First-principles data

formula, space group, system, functional, remark, result, experiment
SnZn₆O₇, "Imm2, orthorhombic", -, MACE-MPA-0 (machine-learned potential), without LO-TO splitting, highest phonon wavenumber at q = 0 (without LO–TO splitting) 492 cm^-1, -
TaNb₂V₂N₅, "R3m, rhombohedral", at 6 GPa, PET-OMAD-S (machine-learned potential), -, V/N 9.5 Å³/atom, -
CdZn₂OTe₂, "Cm, monoclinic", -, r²SCAN+rVV10, -, average DOS within approximately ±0.2 eV of the Fermi level 0.041 states/eV per atom, -
ordered Zr₀.₂₅Ti₀.₇₅O₂, "Cm, monoclinic", "+3% uniaxial strain along [100], other dimensions held", rigid-ion Morse (force field), -, energy relative to the unstrained structure 7.172 meV/atom; uniaxial stress (tension positive) 6.148 GPa, -
CuAl, Pm-3m, on the lattice of NiAl, LDA, -, average DOS within approximately ±0.2 eV of the Fermi level 0.274 states/eV per atom; mean Fermi speed 8.969 10⁵ m/s, -
anatase titanium dioxide, "I4₁/amd, tetragonal", -1.2% biaxial strain in the (001) plane, PBE, -, total (electronic + ionic) dielectric constant 46.6, "unstrained TiO2 (anatase, I41/amd): static permittivity = 31 (average over directions)"
IrNi₅Cu₂Al₈, "Cmmm, orthorhombic", -, rSCAN, -, calculated bandgap 0.00 eV, -
NbMoN₂, "P-6m2, hexagonal", +1% biaxial strain in the (0001) plane, PW91, -, V/N 10.7 Å³/atom, -